Calculated properties

r2SCAN+D4 predicts that GaAsH2Cl2 [Imm2] has a density of 2.85 g/cm³ and an energy above competing phases of 5 meV/atom.
r²SCAN predicts that KLiZnO2 [#156] has a net magnetic moment of 0.00 μB per atom.
HSE06+D3 gives scheelite-type CaSeO4 a formation energy of -1.79 eV per atom. As measured, CaSeO4 (phase not stated) has a formation enthalpy of -1112.1 kJ/mol (powder, 298 K, solution calorimetry).
r²SCAN predicts that Mg3Tl [I4/mmm] has a volume of 22.7 Å³ per atom.
r²SCAN predicts that LaMgPd [#189] has a formation energy of -0.67 eV per atom.
r²SCAN gives alpha-SnS a mean electron effective mass of 0.27 electron masses. Measurements on it find an electron mass of 0.45 m_e (orthorhombic, density-of-states).
r²SCAN predicts that ScAuBe [#62] has a formation energy of -0.58 eV per atom.
r2SCAN+rVV10 gives CaB2O4 [#5] a formation energy of -2.94 eV per atom. As measured, CaB2O4 (Pbcn) has a formation enthalpy of -2077 kJ/mol, or -3.075 eV/atom (298 K).
r²SCAN predicts that Cs3NaGe4 [Cmcm] has a formation energy of -0.26 eV per atom.
r²SCAN predicts that Li17Sr6Ni6 [#225] has a volume of 21.0 Å³ per atom.
PBEsol with the coupling to phonons predicts that Ra5Ba [Cmmm] has a Sommerfeld coefficient γ of 18.94 mJ/(mol K²).
r2SCAN+rVV10 predicts that Mg2BiI [#164] has a volume of 30.8 Å³ per atom.
r2SCAN+rVV10 gives ordered K0.5Na1.5BeI4 [#26] a theoretical least direct gap of 4.64 eV.
r²SCAN predicts that AgS [#194] has a net magnetic moment of 0.00 μB per atom.
HSE gives olivine-type LiMgAsO4 a theoretical band gap of 5.85 eV.
r²SCAN predicts that YB3O6 [#1] has a static dielectric constant of 6.4.